Computed values

Q: What does HSE give for a hydrogen interstitial defect next to a vacancy on the hafnium sublattice in m-HfO₂ (overall spin moment 1 μB when the defect charge is -2, 0 μB when it is -3) (remark: one charge is never the lowest (negative U); such values missed their lab check)?
A: The relaxation energy (charge -2, from the geometry of charge -3) is 1.19 eV and the relaxation energy (charge -3, from the geometry of charge -2) is 1.72 eV.

Task: estimate the rev-vdW-DF2 result for a bilayer of GaSe-type Ga2SSe (S-Ga-Ga-Se from the bottom) on GaS midway between AbbA BccB and AbbA CaaC stacking (atomic planes listed from the bottom, A/B/C for anions, layers strained to share one in-plane unit cell) (remark: not checked against measurements; sensitive to the choice of valence shells).
Answer: energy relative to AbbA BccB stacking 14.46 meV per unit cell and interlayer spacing between the facing atomic planes 3.230 Å

Task: estimate the RPBE//rev-vdW-DF2 result for the dissociation of adsorbed CH₃CH₂I into C₂H₅* and I* on Ru(0001) bearing 1.3 1,5-cyclooctadiene per nm² (1.59 nm² cell, cod: 1,5-cyclooctadiene) (remark: not checked against measurements).
Answer: reaction energy (each species adsorbed separately) -1.19 eV

Q: What does HSE06 ΔSCF on r²SCAN geometries give for a Zn atom (neighbours O at 1.93, 1.94, 2.00 and 2.00 Å; nearest metal Ga at 3.00 Å) in In-Ga-Zn oxide (amorphous, 1:4:1 metal atomic ratio) (pristine, quenched model 4) (remark: not checked against measurements; a learned potential made the glass)?
A: The core-level Zn 2p binding-energy shift (relative to its element's mean in the defect-free film) is -0.30 eV.